Calculated properties

Within hybrid DFT (HSE06), an antimony substitutional on silicon (6-fold site) in Sn$_{2}$GeSi$_{3}$N$_{8}$ (C2/m, no. 12) (sublattice concentration 1/6) (remark: doubtful: it includes the strain energy of another functional's geometry) is found to have a substitutional energy of 4.88 eV.
An indium substitutional on zinc in ZnIr$_{2}$Te$_{4}$ (I4$_{1}$/amd, no. 141) (sublattice concentration 1/4) was studied in OFR2 (remark: doubtful: it includes the strain energy of another functional's geometry), where its substitutional energy equals 0.63 eV.
Within DFT (LDA), a magnesium substitutional on sodium in NaLiBa$_{2}$H$_{6}$ (P4/mmm, no. 123) (sublattice concentration 1/4) (remark: doubtful: it includes the strain energy of another functional's geometry) is found to have a substitutional energy of -0.15 eV.
Within r2SCAN+SOC, a cadmium substitutional on silicon in B20 nickel monosilicide (P2$_{1}$3, no. 198) (sublattice concentration 1/16) (remark: doubtful: it includes the strain energy of another functional's geometry) is found to have a substitutional energy of 0.42 eV.